Li4H16Sb3PC4O12 (P1, #1), on the lattice of Li4H16As3PC4O12
functional: r²SCAN+rVV10
theoretical bandgap: 4.0 eV

In6GaSb7 (R3)
functional: HISS
theoretical lowest direct bandgap: 0.764 eV
hole eff. mass (directional harmonic avg.): 0.087 m₀

Sn3Zn3TaZr2Mg3 (P-1, #2), P-1 order with 44% unlike pairs
functional: DFT-PBEsol
density of electronic states g(E) within roughly 0.4 eV on either side of the Fermi level: 0.450 states/eV per atom
relative energy taking the P-1 atomic ordering with 67% unlike-species pairs as zero: -3.338 meV per atom

NbYS4 (C2/c, #15)
functional: MACE-MPA-0 (machine-learned potential)
volume per atom: 22 Å³ per atom

P4SO6 (P21/c, #14), at 1 GPa
functional: rVV10
hole eff. mass (directional harmonic avg.): 0.848 m₀

In8IrLa2 (P4/mmm, #123), +2% uniaxial strain along [110], other dimensions held
functional: DFT (r2SCAN)
average nearest-neighbor distance: 3.094 Å
smallest first-neighbour distance of indium: 2.801 Å
longest In bond length in the first coordination shell: 3.413 Å

beta-PbO (Pbcm), +1.6% uniaxial strain along [001]
functional: HSE06+BSE
index of refraction at 589 nm (excitons included): 2.835
measured: unstrained PbO (massicot, Pbcm): refractive index = 2.51 (at 589 nm)

AgAl3 (P63/mmc)
functional: DFT-PBEsol
density of electronic states g(E) within roughly 0.2 eV on either side of the Fermi level: 0.432 states/eV per atom

P4SiSe8 (F-43m, #216)
functional: SevenNet-0 (machine-learned potential)
elastic constant C11: -107.2 GPa
elastic constant C12: 96.60 GPa
elastic constant C44: 1.60 GPa

TiKSe2 (C2/c, #15)
functional: DFT (r2SCAN)
net magnetic moment μ: 0.2 μB/atom

ordered Cs0.5Rb1.5S (P-4m2, #115)
functional: DD-r²SCANH
theoretical bandgap: 4.0 eV

B7Bi3As2Sb2 (R3m)
functional: PET-MAD-S 1.6 (machine-learned potential)
volume per atom: 18 Å³ per atom

C4H4TlI3N2 (P-1, #2), +0.75% uniaxial strain along [010]
functional: r²SCAN+D3(BJ)
longest N bond length in the first coordination shell: 1.333 Å

krypton (Fm-3m, #225), at 6 GPa
functional: LDA+SOC
hole eff. mass (directional harmonic avg.): 0.958 m₀

Ti2PbCaO6 (P4mm, #99)
functional: DFT (r2SCAN)
volume per atom: 12 Å³ per atom

Cs2BaPb2Te4 (C2/m), +1.2% shear strain between [001] and [010]
functional: evGW0@r²SCAN
theoretical bandgap: 1.6 eV